{"compound": "(110) Pb₃Sn₂S₃Se₂ surface", "space_group": "I4mm, No. 107", "system": "11.8 Å film", "method": "r2SCAN", "E_vac − E_VBM [eV]": 4.55}
{"compound": "KSrRhH6", "space_group": "F-43m", "system": "(110) surface, 10.8 Å film", "method": "r2SCAN+D3(BJ)-ATM", "E_vac − E_VBM [eV]": 5.16}
{"compound": "Hf3Ti2S4Se6", "system": "sheet", "method": "HSE06", "remark": "doubtful", "E_vac − E_VBM [eV]": 6.06}
{"compound": "GeO2", "space_group": "Pnma", "system": "(100) surface, 9.7 Å film", "method": "HSE06", "E_vac − E_VBM [eV]": 8.16}
{"compound": "(001) BaTeSe₂ surface", "space_group": "C2/c, No. 15", "system": "3.6 Å film", "method": "HSE12", "E_vac − E_VBM [eV]": 5.24}
{"compound": "(10-10) MgCdZnSe₃ surface", "space_group": "P6₃mc, No. 186", "system": "7.2 Å film", "method": "PBEsol", "E_vac − E_VBM [eV]": 5.74}
{"compound": "(010) Cd₃Hg₂S₄Te surface", "space_group": "Imm2, No. 44", "system": "8.5 Å film", "method": "HISS", "E_vac − E_VBM [eV]": 5.66}
{"compound": "(100) In₃Al₂AsSb₄ surface", "space_group": "C2, No. 5", "system": "5.0 Å film", "method": "HSE06", "E_vac − E_VBM [eV]": 4.96}
{"compound": "Cs4RhO4", "space_group": "I4/m", "system": "(100) surface, 17.2 Å film", "method": "HSE06", "remark": "not the ground state", "E_vac − E_VBM [eV]": 2.79}
{"compound": "(0001) CmCl₃ surface", "space_group": "P6₃/m, No. 176", "system": "6.2 Å film", "method": "optPBE-vdW", "E_vac − E_VBM [eV]": 6.59}
{"compound": "Pb2HgS3", "space_group": "C2/m", "system": "(100) surface, 12.0 Å film", "method": "PBEsol", "E_vac − E_VBM [eV]": 4.58}
{"compound": "(11-20) KTe surface", "space_group": "P6₃/mmc, No. 194", "system": "11.1 Å film", "method": "r2SCAN", "E_vac − E_VBM [eV]": 3.71}
{"compound": "(100) Rb₂NiCl₅ surface", "space_group": "I4mm, No. 107", "system": "17.6 Å film", "method": "PBEsol", "E_vac − E_VBM [eV]": 6.24}
{"compound": "(010) Li₃SbNi₂O₆ surface", "space_group": "C2/m, No. 12", "system": "4.5 Å film", "method": "r2SCAN", "E_vac − E_VBM [eV]": 5.16}
{"compound": "(001) MgSnSi₂O₆ surface", "space_group": "C2/c, No. 15", "system": "5.1 Å film", "method": "r2SCAN", "E_vac − E_VBM [eV]": 7.06}
{"compound": "(010) LaCrOSe₂ surface", "space_group": "C2/m, No. 12", "system": "5.8 Å film", "method": "r2SCAN+rVV10", "E_vac − E_VBM [eV]": 3.52}
{"compound": "KCuO2", "space_group": "Cmcm", "system": "(100) surface, 11.2 Å film", "method": "r2SCAN+D3(BJ)-ATM", "E_vac − E_VBM [eV]": 3.89}
{"compound": "(010) Ba₆PtS₅ surface", "space_group": "C2/m, No. 12", "system": "20.1 Å film", "method": "HSE06", "E_vac − E_VBM [eV]": 4.49}
{"compound": "(010) ordered In₀.₅Ga₀.₅Sb surface", "space_group": "Pmc2₁, No. 26", "system": "7.7 Å film", "method": "MS0", "E_vac − E_VBM [eV]": 4.58}
{"compound": "CaYSe2F", "space_group": "P4/nmm", "system": "(100) surface, 4.0 Å film", "method": "r2SCAN+D3(BJ)-ATM", "E_vac − E_VBM [eV]": 5.46}
{"compound": "Ra₂TeH₂", "system": "(101) film, about 8 Å thick (on the ordered crystal's own axes)", "method": "mTASK", "E_vac − E_VBM [eV]": 2.14}
{"compound": "(010) Ag₂SiSe₃ surface", "space_group": "P2₁/c, No. 14", "system": "6.9 Å film", "method": "N12", "E_vac − E_VBM [eV]": 5.21}
{"compound": "Ba2PtAs2", "space_group": "C2/m", "system": "(010) surface, 4.3 Å film", "method": "HSE06", "E_vac − E_VBM [eV]": 2.77}
{"compound": "In2AlP3", "space_group": "Cm", "system": "(010) surface, 12.2 Å film", "method": "PBEsol+D3(BJ)", "E_vac − E_VBM [eV]": 5.37}